DFT results

Ca2PbMgTe4 in P2/m; r2SCAN+rVV10 shifted to the HSE06 gap; n (λ = 589 nm, E at 5° to a) 3.15; b-axis refractive index at 589 nm 3.23; index of refraction at 589 nm almost perpendicular to the ab-plane 3.26
CsAgCaCl4 in P21/m; r2SCAN+rVV10 shifted to the HSE06 gap; b-axis refractive index at 589 nm 1.72; refractive index at 589 nm at 25° to the c axis 1.75; n (λ = 589 nm, E at 32° to a) 1.76
tetragonal LiFeAlF6 in P4_2nm; r2SCAN+U shifted to the HSE06 gap; n(E ⊥ c) at 589 nm 1.45; refractive index along the c axis at 589 nm 1.46
KZnNpO5 in C2/c; r2SCAN shifted to the HSE06 gap; n (λ = 589 nm, E at 7° to a) 2.13; b-axis refractive index at 589 nm 2.14; index of refraction at 589 nm almost perpendicular to the ab-plane 2.16
Ca8AuAs5 in I-4; r2SCAN+rVV10 shifted to the HSE06 gap; n(E ⊥ c) at 589 nm 4.07; refractive index along the c axis at 589 nm 3.84
Tl2AgUSe4 in P2/m; r2SCAN+rVV10 shifted to the HSE06 gap; n (λ = 589 nm, E at 30° to a) 3.40; b-axis refractive index at 589 nm 3.55; refractive index at 589 nm at 13° to the c axis 4.19
monoclinic Rb2KPuF6 in C2/m; r2SCAN shifted to the HSE06 gap; n (λ = 589 nm, E at 4° to a) 1.44; b-axis refractive index at 589 nm 1.45; index of refraction at 589 nm almost perpendicular to the ab-plane 1.46
monoclinic KBiCl4 in C2/c; r2SCAN+rVV10 shifted to the HSE06 gap; refractive index at 589 nm at 33° to the c axis 1.86; n (λ = 589 nm, E at 54° to a) 1.90; b-axis refractive index at 589 nm 1.91
orthorhombic Ba2Si in Pnma; r2SCAN shifted to the HSE06 gap; real part of the refractive index for E ∥ a at 589 nm 3.40; b-axis refractive index at 589 nm 3.42; refractive index along the c axis at 589 nm 3.51
trigonal AcRhPuO6 in P312; r2SCAN shifted to the HSE06 gap; n(E ⊥ c) at 589 nm 2.68; refractive index along the c axis at 589 nm 2.34
monoclinic La2AgF8 in C2/m; r2SCAN shifted to the HSE06 gap; index of refraction at 589 nm almost perpendicular to the ab-plane 1.53; n (λ = 589 nm, E at 7° to a) 1.62; RI at 589 nm (vibration direction 6° from b) 1.66
triclinic C17H10BrNO3 in P-1; r2SCAN+rVV10 shifted to the HSE06 gap; n (λ = 589 nm, E at 31° to a) 1.77; RI at 589 nm (vibration direction 11° from b) 2.01; refractive index at 589 nm at 29° to the c axis 2.25
monoclinic CuAsO4 in C2/m; r2SCAN+rVV10 shifted to the HSE06 gap; n (λ = 589 nm, E at 18° to a) 1.84; b-axis refractive index at 589 nm 3.06; refractive index at 589 nm at 17° to the c axis 3.11
MnHfO3 in R-3; r2SCAN+U shifted to the HSE06 gap; n(E ⊥ c) at 589 nm 2.07; refractive index along the c axis at 589 nm 2.00
C23H22BrN3O3 in P1; r2SCAN+rVV10 shifted to the HSE06 gap; refractive index n for 589 nm light polarised nearly perpendicular to (010) 1.67; n (λ = 589 nm, E at 25° to a) 1.76; refractive index at 589 nm at 27° to the c axis 1.86
orthorhombic Cs2Se2 in Pbam; r2SCAN+rVV10 shifted to the HSE06 gap; real part of the refractive index for E ∥ a at 589 nm 2.21; b-axis refractive index at 589 nm 2.36; refractive index along the c axis at 589 nm 2.03
monoclinic InPuCl5 in C2/c; r2SCAN+rVV10 shifted to the HSE06 gap; refractive index at 589 nm at 39° to the c axis 1.97; b-axis refractive index at 589 nm 1.97; n (λ = 589 nm, E at 15° to a) 2.04
monoclinic VF3 in P2_1/c; r2SCAN+U shifted to the HSE06 gap; refractive index at 589 nm at 29° to the c axis 1.67; b-axis refractive index at 589 nm 1.67; n (λ = 589 nm, E at 29° to a) 1.69 [measured: VF3 (R-3c): refractive index 1.536 (at 589 nm, in the basal plane)]
rhombohedral BaC2O2N2 in R-3c; r2SCAN shifted to the HSE06 gap; n(E ⊥ c) at 589 nm 1.90; refractive index along the c axis at 589 nm 1.59
monoclinic ordered Cs0.5Rb1.5HgPb in Pm; r2SCAN shifted to the HSE06 gap + spin-orbit coupling; b-axis refractive index at 589 nm 2.94; n (λ = 589 nm, E at 51° to a) 3.47; refractive index at 589 nm at 34° to the c axis 2.22
beta-K2Te2; r2SCAN+rVV10 shifted to the HSE06 gap; n(E ⊥ c) at 589 nm 2.00; refractive index along the c axis at 589 nm 3.24
triclinic BaMg2(BO3)2 in P-1; r2SCAN shifted to the HSE06 gap; refractive index at 589 nm at 43° to the c axis 1.58; n (λ = 589 nm, E at 34° to a) 1.63; RI at 589 nm (vibration direction 12° from b) 1.63
orthorhombic LaO(NO3) in Pcca; r2SCAN+rVV10 shifted to the HSE06 gap; real part of the refractive index for E ∥ a at 589 nm 1.85; b-axis refractive index at 589 nm 1.99; refractive index along the c axis at 589 nm 1.86
rhombohedral GdAt3 in R-3; r2SCAN+rVV10 shifted to the HSE06 gap; n(E ⊥ c) at 589 nm 2.28; refractive index along the c axis at 589 nm 2.25
monoclinic ordered Cs1.5Rb0.5TlBr3 in C2/m; r2SCAN+rVV10 shifted to the HSE06 gap; RI (λ = 589 nm, ⊥ ab plane) 1.82; real part of the refractive index for E ∥ a at 589 nm 1.83; b-axis refractive index at 589 nm 1.83
KAuCl4 in P21/c; r2SCAN+rVV10 shifted to the HSE06 gap; n (λ = 589 nm, E at 9° to a) 1.86; b-axis refractive index at 589 nm 2.07; index of refraction at 589 nm almost perpendicular to the ab-plane 2.20
monoclinic CuNiO2 in C2/m; r2SCAN+U shifted to the HSE06 gap; n (λ = 589 nm, E at 12° to a) 2.13; b-axis refractive index at 589 nm 2.61; refractive index at 589 nm at 15° to the c axis 2.62
tetragonal K2ReCl4F2 in I4/mmm; r2SCAN+rVV10 shifted to the HSE06 gap; n(E ⊥ c) at 589 nm 1.83; refractive index along the c axis at 589 nm 1.66
triclinic Nb2Te4O13 in P-1; r2SCAN shifted to the HSE06 gap; RI at 589 nm (vibration direction 58° from b) 2.13; refractive index at 589 nm at 32° to the c axis 2.25; n (λ = 589 nm, E at 16° to a) 2.32
LaBi2O4F in P4/mmm; r2SCAN shifted to the HSE06 gap; n(E ⊥ c) at 589 nm 2.27; refractive index along the c axis at 589 nm 2.30
MnSnF4 in C2/c; r2SCAN+U shifted to the HSE06 gap; refractive index at 589 nm at 32° to the c axis 1.79; b-axis refractive index at 589 nm 1.80; n (λ = 589 nm, E at 11° to a) 1.80
ilmenite NaBiO3 in R-3; r2SCAN shifted to the HSE06 gap; n(E ⊥ c) at 589 nm 2.15; refractive index along the c axis at 589 nm 2.04